Computed values

| compound | case | theory | remark | result |
|---|---|---|---|---|
| a-SiO$_{2}$ terminated by OH at an areal density of 4.1 nm⁻² | band of the antisymmetric deformation of SiH3 bonded to O (2 modes per cell) at the reacting site before the step O-H* + O-SiH3* → (O)2SiH2* + H2 (earlier: SiH3(NiPr2) binds at O-H and loses NiPr2 as HNiPr2), simulation cell of 1.5 nm² | rev-vdW-DF2 | not checked against measurements; one small patch, and a learned potential made the glass | out-of-plane IR intensity per cell 26 km/mol |
| dimerized Si(100) slab (2×1 reconstruction, one terminal H per dimer atom) | band of the Si-H stretch of SiH bonded to three Si (one mode per cell) at the reacting site after the step Si-H* + SiMe3Cl → Si-SiMe3* + HCl, simulation cell of 1.2 nm² | PBEsol | not checked against measurements; the product may have lower forms; rough, from few k-points | total in-plane IR intensity per cell (both components added) 23 km/mol |
| amorphous Ta2O5 with 4.7 OH per nm² | band of the bend of OH bonded to Ta (mixed with the Ta-O stretch of OH bonded to Ta; the 3rd highest in wavenumber of 3 such; one mode per cell), 1.3 nm² cell | r2SCAN+rVV10 | not checked against measurements; one small patch, and a learned potential made the glass; less sure, as it couples to atoms that were held | out-of-plane IR intensity per cell 24 km/mol |
| (0001) face of beta-Si$_{3}$N$_{4}$ carrying 6.0 NH$_{2}$ sites and 6.0 NH sites per nm² | band of the rock of NH2 bonded to Hf and Si (one mode per cell) at the reacting site after the step N-HfCl3* + NH3 → N-HfCl2(NH2)* + HCl (earlier: HfCl4 binds at N-H and loses Cl as HCl), simulation cell of 1.5 nm² | r2SCAN+rVV10 | not checked against measurements; the product may have lower forms; less sure, as it couples to atoms that were held | out-of-plane IR intensity per cell 19 km/mol |